Within r2SCAN+rVV10, the cesium thallium bromide CsTl$_3$Br$_6$ [P2$_1$/c, no. 14] is found to have a cesium electric field gradient (V$_{zz}$) of -6.68 ×10²¹ V/m², a Cs quadrupolar asymmetry parameter η$_Q$ of 0.88, an absolute value of the nuclear quadrupole coupling constant of cesium of 0.554 MHz and a highest-frequency Cs NQR line of 0.109 MHz.

the Mg-Ag-Au-Zn compound MgAgAu$_4$Zn$_2$ [R-3m, no. 166] was studied in r²SCAN, where its number of electrons in occupied 4d states per Ag atom equals 9.9, its Ag 4d-band center vs. E$_F$ (occupied states) equals -4.85 eV, its number of electrons in occupied 5d states per Au atom equals 9.8, its Au 5d-band center vs. E$_F$ (occupied states) equals -4.90 eV, its number of electrons in occupied 3d states per Zn atom equals 10 and its Zn 3d-band center vs. E$_F$ (occupied states) equals -7.75 eV.

the rubidium rhodium fluoride Rb$_2$RhF$_6$ [P-3m1, no. 164] was studied in r²SCAN, where its ab-plane hole mass equals 13 mₑ.

the barium hafnium sulfide BaHf$_4$S$_8$ [R-3m, no. 166] was studied in r2SCAN+rVV10, where its ρλ along the worst axis equals 373 ×10⁻¹⁶ Ω m².

C$_{12}$H$_{12}$BN$_8$O$_4$PbRe [P-1, no. 2] was studied in r2SCAN+rVV10, where its elastic stiffness C45 equals 1.0 GPa, its elastic stiffness C46 equals 1.6 GPa and its elastic stiffness C56 equals -1.3 GPa.

the strontium copper chloride Sr$_2$Cu$_2$Cl$_7$ [C2/m, no. 12] was studied in r2SCAN+rVV10, where its effective electron mass at 13° to the a direction equals 1.2 mₑ, its m$_e$* (13° from c*) equals 7.5 mₑ and its electron effective mass along b equals 13 mₑ.

Pd3Pt2Au2 [P-1] was studied in r²SCAN, where its ΔH$_f$ equals -0.01 eV atom⁻¹.

the lithium protactinium plutonium telluride Li$_3$PaPu$_2$Te$_6$ [C2/m, no. 12] was studied in r2SCAN+rVV10, where its ΔH$_f$ equals -1.24 eV atom⁻¹.

the sodium calcium yttrium chloride NaCaYCl$_6$ [P-31c, no. 163] was studied in r2SCAN+rVV10, where its ΔH$_f$ equals -2.61 eV atom⁻¹.

the cesium lanthanum vanadium selenide CsLaVSe$_4$ [P2$_1$/m, no. 11] was studied in r2SCAN+rVV10, where its absolute value of the nuclear quadrupole coupling constant of lanthanum equals 44.4 MHz, its highest-frequency La NQR line equals 8.84 MHz, its vanadium electric field gradient (V$_{zz}$) equals -7.47 ×10²¹ V/m², its V quadrupolar asymmetry parameter η$_Q$ equals 0.36, its absolute value of the nuclear quadrupole coupling constant of vanadium equals 9.39 MHz and its highest-frequency V NQR line equals 1.98 MHz.

Within r2SCAN+U, the actinium manganese scandium oxide Ac$_2$MnScO$_6$ [P4/mmm, no. 123] is found to have a real part of the dielectric function at 633 nm of 3.4 and an imaginary part of the relative permittivity at 633 nm of 0.31.

Within r²SCAN, Pd8BiTe2 [Cm] is found to have an average Bader volume of Pd of 17.1 Å^3, an average Bader volume of Bi of 20.5 Å^3 and an average Bader volume of Te of 19.1 Å^3.

PuCdPN [R-3m, no. 166] was studied in r²SCAN, where its plasma energy ħω_p equals 0.66 eV, its v$_F$,rms equals 1.31 ×10⁵ m/s, its product of resistivity and mean free path equals 184 ×10⁻¹⁶ Ω m², its lowest plasma frequency ω$_p$ equals 0.12 eV, its largest intraband plasma frequency equals 0.81 eV and its resistivity–mean free path product along the best axis equals 126 ×10⁻¹⁶ Ω m².

CdAu2F12 [C2/c] was studied in r²SCAN, where its number of electrons in occupied 4d states per Cd atom equals 9.9, its centroid of the occupied Cd 4d PDOS (E$_{VBM}$ = 0) equals -5.28 eV, its number of electrons in occupied 5d states per Au atom equals 7.9, its centroid of the occupied Au 5d PDOS (E$_{VBM}$ = 0) equals -5.00 eV, its number of electrons in occupied 2p states per F atom equals 5.5 and its centroid of the occupied F 2p PDOS (E$_{VBM}$ = 0) equals -2.17 eV.

Within r²SCAN, the 193Ir Mössbauer resonance in V-W-Ir compound VW$_4$Ir$_5$ [P4/mmm, no. 123] is found to have an average isomer shift relative to Ir metal of 0.87 mm/s.

Within r2SCAN shifted to the HSE06 gap, BaEuCu$_2$Se$_2$F$_2$ [P4mm, no. 99] is found to have a n(E ⊥ c) at 589 nm of 2.50 and a c-axis refractive index at 589 nm of 2.32.

Within HSE, the potassium cerium sulfide K$_2$CeS$_3$ [C2/m, no. 12] is found to have a calculated band gap of 2.43 eV.

Sc$_6$ZnP$_2$S$_3$ [C2/m, no. 12] was studied in r²SCAN, where its ε$_2$^inter(3 eV) equals 6.8 and its ε$_2$^inter(5 eV) equals 7.2.

Within HSE, Tl2CuCrSe4 [C2/c] is found to have a calculated band gap of 0.00 eV.

the Sr-La-In compound SrLa$_4$In$_5$ [P4/mmm, no. 123] was studied in r²SCAN, where its ε$_2$^inter(3 eV) equals 8.2 and its ε$_2$^inter(5 eV) equals 4.3.

the sodium thallium cobalt fluoride Na$_3$Tl$_3$CoF$_8$ [R-3m, no. 166] was studied in r2SCAN+U, where its in-plane (ab) electron effective mass equals 0.28 mₑ and its electron effective mass m$_e$* along the c direction equals 3.2 mₑ.

Within r²SCAN, the Ta-Nb-Mo compound Ta$_5$NbMo$_6$ [Immm, no. 71] is found to have an elastic stiffness C44 of 61.2 GPa, an elastic stiffness C55 of 117 GPa and an elastic stiffness C66 of 60.9 GPa.

C$_{18}$H$_{12}$BeN$_2$O$_2$S$_2$ [Aea2, no. 41] was studied in HSE, where its calculated smallest direct gap equals 3.19 eV and its calculated electronic band gap E$_g$ with SOC included equals 3.11 eV.

Within r²SCAN, the La-Au-Zn compound La$_3$Au$_2$Zn$_4$ [C2/m, no. 12] is found to have an average Bader volume of La of 22.8 Å^3, an average Bader volume of Au of 28.8 Å^3 and an average Bader volume of Zn of 20.4 Å^3.